rev-vdW-DF2 predicts that a 5-atom Ti cluster on monolayer WSe2 (lowest form found, unreacted with the surface) (remark: the same calculation in r2SCAN+rVV10 missed its lab check; rests on an intact structure that is metastable against reacting with the surface) has an E_b/n relative to isolated adatoms (positive = attractive) of 1.65 eV, a ΔE for detaching one adatom to infinite separation on the surface of 2.07 eV, a formation energy per atom relative to the bulk metal of 1.96 eV, a cohesive energy per atom of the adsorbed cluster, including its bonding to the surface, vs. free atoms (positive = bound) of 3.42 eV and a ΔE of fission into supported clusters of size 3 and 2 of 2.46 eV.

r²SCAN ΔSCF on r²SCAN+rVV10 geometries gives a C atom (in C4F5; bonded to 2 F and C; 1.1 Å above the adsorbate-free surface's top heavy atom) of reacted hexafluorobutadiene (split into C4F5 (on Si) and F (on Si)) on Si(100)-(2×1), with one OH and one H on each dimer, and every OH on the same side of the row (coverage 0.85 per nm²) (remark: not checked against measurements; other products may be lower; less sure, as electrons probably drifted into a level that the hole pulls down) a C 1s binding energy shift relative to C bonded to 2 F and C in gas-phase C4F6 of -2.46 eV and a ΔBE_final-state(C 1s) vs. C bonded to 2 F and C in C4F6(g) of -2.12 eV.

ωB97M-V/SMD//B3LYP-D4 predicts that splitting of Si(CH3)2(OH)–CH3 (a cluster mimicking low-k organosilica) at the Si–C bond by F⁻ in water (3 more waters included explicitly, 1 mol dm⁻³ etchant, proceeds directly with no adduct) (remark: this method missed its lab check) has a free energy of activation ΔG_act (25 °C, max. rise from reactants or any prior minimum) of 171.4 kJ mol⁻¹, a log10(k_Eyring/s⁻¹) per bond at 25 °C with 1 mol/L etchant of -17.2 and a log_10 of the per-bond second-order Eyring rate constant (M⁻¹ s⁻¹) at 25 °C in the dilute limit of -17.2.

r²SCAN ΔSCF on r²SCAN+rVV10 geometries gives a surface In atom (bonded to 5 O; 4.1 Å below the adsorbate-free surface's top heavy atom; one of 2 alike) beside the adsorbed product of the step O-H* + O-Mg(C5H5)* → (O)2Mg* + CpH (earlier: MgCp2 binds at O-H and loses Cp as CpH) on am-InGaZnO4 with a surface OH concentration of 6.9 per nm² (at a coverage of 0.86/nm²) (remark: its lab check passed, but had no case like this; one small patch, and a learned potential made the glass; the surface is metastable, as it has a lower form; its calibration, in a metal, may not carry over; the product may have lower forms) a binding energy E_b of the indium 3d5/2 level with respect to the vacuum level of the surface without adsorbates (calibrated to one measured line) of 448.95 eV.